First-principles data

Within r2SCAN on HSE06 geometries, F on O's site next to N on O's site in HfSiO4 (I41/amd) (charge +1, spin 1/2, about Cs symmetry, nucleus: Hf with 6 O at 2.05 to 2.24 Å, 1 N at 2.19 Å and 1 F at 2.61 Å, 2.19 Å from the atom with the most spin) is found to have an integrated spin magnetization in the atom's Voronoi volume of -0.006 electrons.
Within LAK on r2SCAN geometries, a Zn atom (bonded to 3 O and 1 H; to 4 O without the defect; 1.73 Å from the defect) at an O vacancy holding one H (charge +1; as H on metal; the missing O was bonded to 1 Ga and 3 Zn; nearest metals Zn at 1.9 Å, Zn at 1.9 Å, Ga at 2.4 Å, Zn at 3.0 Å and Ga at 3.4 Å) in non-crystalline In–Ga–Zn oxide with [In]:[Ga]:[Zn] = 1:3:2 (remark: such values missed their lab check; a learned potential made the glass) is found to have a ⁶⁷Zn quadrupolar coupling constant C_Q of -12.2 MHz.
Within DFT (r2SCAN), a free-standing 0.73 nm thick (100) film of PtAl (#198) (6 atomic layers, mixed Al/Pt termination on both faces with the cut 0.92 Å above the next Al/Pt layer, ordered H adlayer of 4.2 atoms/nm² on the top face, 300 K, current along the less conductive in-plane <100> axis, projected onto atomic spheres) is found to have a relative contribution of adsorbed hydrogen to the ballistic conductance of 0.7 %, a G_layer/G_total (ballistic, layer 1 from the top, Al/Pt) of 14.6 %, a G_layer/G_total (ballistic, layer 2 from the top, Al/Pt) of 18.1 %, a G_layer/G_total (ballistic, layer 3 from the top, Al/Pt) of 14.6 %, a G_layer/G_total (ballistic, layer 4 from the top, Al/Pt) of 15.2 % and a G_layer/G_total (ballistic, layer 5 from the top, Al/Pt) of 19.1 %.
Within r2SCAN on HSE06 geometries, In on Ga's site next to Mg on Ga's site in β-Ga2O3 (C2/m) (charge 0, spin 1/2, on the Ga site with 6 O at a mean 2.00 Å and the Ga site with 6 O at a mean 2.00 Å, about C1 symmetry, nucleus: Ga with 4 O at 1.81 to 1.91 Å, 1.91 Å from the atom with the most spin) is found to have a ⁶⁹Ga quadrupole coupling constant of 28.9 MHz and an integrated spin magnetization in the atom's Voronoi volume of -0.006 electrons.
Interstitial Cr in wurtzite AlN (P63mc) (charge +3, 3 unpaired electrons, no free-carrier scattering, averaged over directions) was studied in HSE06 (partly with r2SCAN force constants) + T-matrix and Boltzmann transport (remark: the same calculation in r2SCAN missed its lab check on dopants that give free carriers; the defect's scattering is probably a little low; leaves out scattering by the defect's spin or reorientation), where its κ_ph (T = 300 K, n_def = 1 × 10¹⁷ cm⁻³) equals 339 W/mK, its 300 K lattice thermal conductivity at a defect density of 1E18 cm-3 equals 332 W/mK, its phononic thermal conductivity at 300 K with 1 × 10¹⁹ defects per cubic centimetre equals 278 W/mK, its lattice thermal conductivity (LTC) with 1 × 10^20 defects/cm^3 at T = 300 K equals 141 W/mK and its lattice thermal conductivity κ_L (300 K, 1e21 defects/cm³) equals 48.3 W/mK.
the gas-phase insertion TS for MoOCl3 + SiF2 → MoO(SiClF2)Cl2 (doublet manifold, reaction step 2 of 2) was studied in ωB97X-D3(BJ), where its d(Mo–Cl) for the bond broken by the reaction equals 2.78 Å, its Mayer bond order (MBO) of the Mo–Cl bond cleaved during the reaction equals 0.35, its Mo–Si distance (bond formed in the reaction) equals 2.45 Å, its Mayer bond order of the Mo–Si bond formed in the reaction equals 0.96, its Si–Cl distance (bond formed in the reaction) equals 2.10 Å and its Mayer bond order of the Si–Cl bond formed in the reaction equals 0.98.
Within CCSD(T)//ωB97X-D3(BJ), the gas-phase dissociative ionization e⁻ + GaMe(Me-amd) → GaMe + Me-amd⁺ (rearranged) + 2 e⁻ (Me-amd: N,N'-dimethylacetamidinato) (remark: not checked against measurements) is found to have a 0 K thermochemical threshold energy of 10.56 eV.
B-for-Si substitution at the CSL interface of B20 CoSi(001) and TiN(111) (N-terminated) (one solute per 1.15 nm² of interface, lattice-matched at 6:15 surface cells with a 0° twist, mismatch strain of 1.5% and -2.4% taken up by TiN) was studied in DFT (r2SCAN) (remark: this method missed its lab check; an idealized interface, with no sites tried inside the TiN; r2SCAN probably overstates its magnetism; may not be fully relaxed; the host has moments that may be an artifact; the interface was relaxed in a higher electronic state), where its Rice-Wang strengthening energy per solute atom (positive = strengthening, negative = embrittling), solute remaining on the TiN surface equals -0.49 eV and its change in interfacial work of separation ΔW_sep per area, solute on the TiN side after fracture equals -0.07 J/m².
an additional S atom in a-Ta36Si14N50 (single cell, highest saddle of the easiest percolating path, neighbours Si 2.03, Ta 2.34, Ta 2.61, Ta 2.63 Å, no ZPE) was studied in RPBE on rescaled r2SCAN geometries (remark: not checked against measurements; a cell of the glass isn't fully settled; the settled glass's own saddles weren't calculated, which makes the barrier unsure; a most stable site has a host atom moved to another place, and a lower one may have been missed; for H in metallic glasses such barriers are mostly above the measured ones; a learned potential made the glass), where its diffusion energy barrier equals 3.49 eV.
A Hf atom (in C9H17HfN2; bonded to 2 N and 5 C, and to O of the surface) of reacted HfCp(NMe2)3 (split into C9H17HfN2 (on O) and C2H6N (on Sn)) on bare rutile SnO2(110) (coverage 0.78 per nm²) was studied in r2SCAN+rVV10 (remark: other products may be lower), where its length of the shortest hafnium–nitrogen bond equals 2.04 Å, its maximum bond distance r_max(Hf–N) equals 2.12 Å, its length of the shortest hafnium–carbon bond equals 2.47 Å, its maximum bond distance r_max(Hf–C) equals 2.54 Å, its Hf–O bond length to the surface equals 2.08 Å and its vertical position with respect to the top non-H surface atom prior to adsorption equals 2.2 Å.
MoO2 on Si-terminated Mo3Si(110) with 11.8 O atoms per nm² preadsorbed (slab area 1.35 × 10⁻¹⁴ cm² per cell) was studied in RPBE//rev-vdW-DF2 (remark: the same calculation in rev-vdW-DF2 missed its lab check on clean surfaces; the surface itself rearranges; the layer rearranges into a higher form than its reference, and a lower one may exist; the layer has a lower arrangement that the search missed), where its adsorbate binding energy (negative = attractive) equals -3.71 eV and its adsorption energy relative to that on the clean surface (positive = destabilized) equals 0.96 eV.
Within hybrid DFT (HSE06), O interstitial in an amorphous In-Ga mixed oxide (In:Ga = 1:2 by moles of metal) (mean over 3 sites with 2 In + 2 Ga around the defect's anion) (remark: a learned potential made the glass; not checked against measurements; it may sooner change its charge at some sites; a lower hop is often missed) is found to have a lowest single-hop barrier (charge -2, the spare oxide ion moves on) of 1.15 eV.
Within DFT (r2SCAN), Be migration by the vacancy mechanism in ZrN (Fm-3m) (on Zr's site, paired with a vacancy of Zr) (remark: this method missed its lab check) is found to have an activation energy of diffusion at a fixed vacancy concentration of 2.87 eV.
Within r2SCAN+rVV10, Mg-substituted wurtzite BeO (4.17% cation-site substitution) (unstressed, one Be46Mg2O48 SQS, +P to −P along the lowest unconstrained path located, 48 f.u. switched) is found to have a V/N_cation at the transition state of 14.31 Å^3, an axial ratio c/a of the saddle-point configuration of 1.655 and a calculated E_gap (at the transition state) of 7.65 eV.
Within DFT (PBEsol), polar orthorhombic (Pca21) Hf0.5Zr0.5O2 with S on 1.56% of the anion sites (stress-free, one quasi-random Hf16Zr16O63S cell, uniform polarization reversal with the polar and spacer layers swapping roles) (remark: the same calculation in r2SCAN+rVV10 missed its lab check; another path to the same state is lower; real films switch at far lower fields) is found to have an intrinsic coercive field from the maximum slope of the switching path, forward of 13.3 MV/cm and an intrinsic coercive field from the maximum slope of the switching path, backward of 11.6 MV/cm.
the reactant complex of the gas-phase ligand exchange Al(CH3)2Cl + Al(N(CH3)2)3 → Al(N(CH3)2)(CH3)2 + Al(N(CH3)2)2Cl (singlet spin state) was studied in r2SCAN-D4//ωB97X-D3(BJ) (remark: not checked against measurements), where its H(298 K) − ΣH(free reactants, 298 K) equals -150.4 kJ/mol.
adsorbed CH3CH2CH2 on Al/Ru-terminated RuAl(110) was studied in rev-vdW-DF2, where its total net Bader charge summed over the adsorbate atoms equals -0.35 e, its work function change upon adsorption at one adsorbate per 1.01 nm² equals -0.71 eV and its highest harmonic wavenumber of the adsorbate equals 3018 cm⁻¹.
Within DD-RSH-CAM, lead at the magnesium position (PbMg) in ordered Mg0.75Cd0.25Te (#215) (ordered alloy) (remark: a further charge may be stable) is found to have a highest stable charge state of 2 e and a lowest stable charge state of 0.00 e.
An In atom (bonded to 6 O and 1 H; to 7 O without the defect; 2.06 Å from the defect) at an O vacancy holding two H (charge 0; as two H on metals; the missing O was bonded to 3 In and 1 Zn; nearest metals In at 2.2 Å, Zn at 2.2 Å, In at 2.3 Å, In at 2.5 Å and Ga at 3.2 Å) in non-crystalline In–Ga–Zn oxide with [In]:[Ga]:[Zn] = 4:1:1 was studied in LAK on r2SCAN geometries (remark: such values missed their lab check, which had only other elements; a learned potential made the glass; the sign means little, as η is near 1), where its C_Q(¹¹⁵In) equals -177 MHz.
An O atom (bonded to 1 In, 2 Ga and 1 Zn; to 1 In and 2 Ga without the defect; 3.10 Å from the defect) at an O vacancy with one H 2.3 Å away (charge -1; as H on metal; the missing O was bonded to 1 In and 2 Ga; the metals nearest to the vacant site are Ga at 1.5 Å, Zn at 1.6 Å, Zn at 2.3 Å, Ga at 2.5 Å and Ga at 3.0 Å) in amorphous InGaZnO4 was studied in HSE06 on r2SCAN geometries (remark: such values missed their lab check; a learned potential made the glass; metals trap two of the electrons, and in HSE06 such forms are almost never as stable as charge +1), where its ¹⁷O QCC (C_Q) equals 3.47 MHz.
Within DFT (r2SCAN), 4H-SiC (space group P6₃mc) with 0.781% of the Si atoms replaced by N (3.8×10²⁰ cm⁻³) (periodic supercell, dopant charge state q = 0, k site next to 4 C, undoped r2SCAN cell parameters, site point group C_s, SOC not included) (remark: not checked against measurements; another form is close in energy, and other methods may prefer it) is found to have a shift due to doping of the lowest-energy minority-spin level arising from the splitting of the valence band maximum (VBM) of -0.063 eV, a spectral weight of the lowest sublevel of the split VB edge for minority spin of 33 %, an energy of the second-lowest minority-spin VBM-derived level relative to the undoped VBM of 0.002 eV, a minority-spin spectral weight of the second-lowest VBM sublevel of 49 %, a doping-induced shift of the third-lowest split valence-band-edge level in the minority-spin channel of 0.445 eV and a spectral weight of the third-lowest split valence-band-edge level in the minority-spin channel of 13 %.
An O atom (bonded to 3 Ga; 3.43 Å from the defect) at an O vacancy (charge +2; the missing O was bonded to 3 Ga; nearest metals Ga at 2.3 Å, Ga at 2.3 Å, Ga at 2.9 Å, Ga at 3.0 Å and Zn at 3.3 Å) in amorphous gallium zinc oxide with an atomic Ga:Zn ratio of 5:1 was studied in DFT (r2SCAN) (remark: such values missed their lab check; a learned potential made the glass; includes a lasting rearrangement of the glass), where its ¹⁷O QCC (C_Q) equals 6.63 MHz and its asymmetry parameter of the nuclear quadrupole interaction equals 0.55.
Within DD-PBE0 on HSE06 geometries, the arsenic–iron complex (AsN–FeGa) in alpha-gallium(III) nitride (charge 0, spin 5/2, about C3v symmetry, nucleus: Ga with 4 N at 1.94 to 1.97 Å, 4.71 Å from the atom with the most spin) is found to have a ⁶⁹Ga quadrupole coupling constant of 5.68 MHz and an integrated spin magnetization in the atom's Voronoi volume of 0.004 electrons.
A surface Cu atom (bonded to O, and to Cl of the adsorbate; 0.7 Å below the adsorbate-free surface's top heavy atom) beside reacted SiHCl3 (split into Cl2HSi (on Cu and O) and Cl (on Cu)) on bare Cu2O(111) (coverage 0.81 per nm²) was studied in r2SCAN ΔSCF on r2SCAN+rVV10 geometries (remark: its lab check passed, but had no case like this; another termination may be more stable; the surface is metastable, as it has a lower form; includes a rearrangement of the slab; its calibration, in a metal, may not carry over; other products may be lower; less sure for a transition metal in a compound), where its Cu 2p3/2 BE (vs. E_vac of the adsorbate-free surface, one-point calibration to experiment) equals 937.71 eV.